Calculated properties

formula; symmetry; method; remark; result
ScGaTe2; R-3m; r2SCAN+rVV10; -; "stiffness coefficient c11 76.2 GPa; stiffness coefficient c12 17.1 GPa; stiffness coefficient c13 23.4 GPa; stiffness coefficient c33 65.2 GPa; stiffness coefficient c44 43.0 GPa; stiffness coefficient c14 15.8 GPa"
Zr3Zn4Al2; C2/m, No. 12; r²SCAN; -; "stiffness coefficient c44 96.4 GPa; stiffness coefficient c55 66.5 GPa; stiffness coefficient c66 93.9 GPa; stiffness coefficient c15 -7.4 GPa; stiffness coefficient c25 9.6 GPa; stiffness coefficient c35 -17.9 GPa"
BiInSe3; Cmc2_1, No. 36; r2SCAN+rVV10; elastically unstable; "stiffness coefficient c11 96.7 GPa; stiffness coefficient c12 22.1 GPa; stiffness coefficient c13 30.2 GPa; stiffness coefficient c22 35.4 GPa; stiffness coefficient c23 4.9 GPa; stiffness coefficient c33 61.6 GPa"
Ti2Rh3Pt3; Pmmm, No. 47; r²SCAN; -; "stiffness coefficient c44 177 GPa; stiffness coefficient c55 178 GPa; stiffness coefficient c66 175 GPa"